{"compound": "HfVTc", "space_group": "Imma", "system": "(013) surface", "method": "r²SCAN", "surface energy γ [J/m^2]": 2.84}
{"compound": "tetragonal Ti3Si2", "space_group": "P4/mbm", "method": "r²SCAN", "Wulff shape elongation": 1, "flatness of the equilibrium crystal habit": 1.04, "weighted surface energy of the Wulff shape [J/m^2]": 2.21, "formation energy of a 5-nanometer particle [eV/atom]": -0.534, "ECS sphericity": 0.96}
{"compound": "rhombohedral RbSbTe2", "space_group": "R-3m", "method": "r2SCAN+rVV10", "ρ [g cm⁻³]": 5.21, "decomposition energy (negative if stable) [meV atom⁻¹]": -4, "cohesive energy [eV/atom]": 2.76}
{"compound": "tetragonal praseodymium oxybromide", "space_group": "P4/nmm", "method": "r2SCAN+rVV10", "ρ [g cm⁻³]": 6.33, "decomposition energy (negative if stable) [meV atom⁻¹]": -164}
{"compound": "tetragonal BaAg6Sn2", "space_group": "P4/mmm", "system": "(113) surface", "method": "r2SCAN+rVV10", "work function [eV]": 3.88}
{"compound": "orthorhombic Sr2Al2O5", "space_group": "Ima2", "system": "(411) surface", "method": "r2SCAN+rVV10", "remark": "may be polar", "surface energy γ [J/m^2]": 1.50}
{"compound": "orthorhombic Ti2NbGa", "space_group": "Cmcm", "method": "r²SCAN", "total magnetic moment per atom [Bohr magnetons per atom]": 0.00}
{"compound": "tetragonal Ta6NbW3", "space_group": "P4/mmm", "system": "(110) surface", "method": "r²SCAN", "surface energy γ [J/m^2]": 2.78}